r2SCAN run on IrO2 (P4_2/mnm), neutral interstitial hydrogen atom (H_i), supercell of 24 atoms finished: largest displacement of a host atom = 0.290 Å
HSE06 run on Ga3Al3PAs5 (Pmm2), zinc replacing gallium (ZnGa) (next to 3 As and 1 P), site fraction 1/6 finished: calculated max. energy gap near EF = 1.632 eV, calculated electronic gap between occupied and empty levels = 0.000 eV
WC run on alpha-La2W2O9 (remark: doubtful: it includes the strain energy of another functional's geometry) finished: formation energy from the elements = -2.88 eV atom⁻¹ [experimental value: formation enthalpy -3707 kJ/mol]
r2SCAN run on La6SnP2Se3 (P-1) finished: cell parameter a = 4.372 Å, length of lattice vector b = 8.764 Å, unit-cell parameter c = 9.787 Å
r2SCAN run on TiHf2NbO8 (Pmm2), neutral oxygen vacancy (VO) (site 5 of 8), supercell of 24 atoms finished: density of states within about 0.4 eV of the Fermi energy = 0.204 states/eV per atom
MS-B86bl run on Ti2CoGe (Pmc2_1) finished: density of states within about 0.4 eV of the Fermi energy = 0.838 states/eV per atom
PBEsol run on ScGaO3 (P6_3/mmc) finished: cell volume per atom = 11.5 Å³ per atom
r2SCAN+SOC run on MgLa2P2 (P4/mbm), (101) surface, 10.6 Å film finished: EA = 2.97 eV
EAM (force field) run on Pd2NiAu(10-10) (R-3m), t_film = 4.0 Å finished: surface formation energy = 1.55 J/m²
HSEsol run on MgZn2F6 (P-31m), (10-10) surface, 4.4 Å film finished: EA = 2.79 eV
PBEsol run on RhCu7 (Fm-3m), neutral antisite copper on the rhodium sublattice (CuRh), supercell of 32 atoms finished: density of states within about 0.4 eV of the Fermi energy = 0.406 states/eV per atom
r2SCAN run on TaNbVW(110) (F-43m), t_film = 11.2 Å finished: density of states within about 0.2 eV of the Fermi energy = 1.168 states/eV per atom